{"compound": "La2Zn4Ge2CN", "space_group": "C2/m, #12", "method": "optPBE-vdW", "volume [Å³/atom]": 17.9}
{"compound": "LaPtAuAl2", "space_group": "P4/nmm, #129", "method": "DFT (PBEsol)", "volume [Å³/atom]": 19.8}
{"compound": "Cd2Zn4STe4Se", "space_group": "Cm", "method": "DFT (r2SCAN)", "volume [Å³/atom]": 28.0}
{"compound": "W5Ta3Mo", "space_group": "Imm2, #44", "method": "EAM (force field)", "volume [Å³/atom]": 16.4}
{"compound": "LaY2Ag6Al6", "space_group": "Fmmm, #69", "method": "DFT (PBEsol)", "volume [Å³/atom]": 20.0}
{"compound": "K2NaAu3C6", "space_group": "C2/m, #12", "method": "DFT (PBEsol)", "volume [Å³/atom]": 21.5}
{"compound": "ZrIBr", "space_group": "Cm", "method": "r2SCAN+D3(BJ)", "volume [Å³/atom]": 29.8}
{"compound": "Au3Ag2In3", "space_group": "P6_3/mcm, #193", "method": "PET-MAD-S 1.6 (machine-learned potential)", "volume [Å³/atom]": 21.0}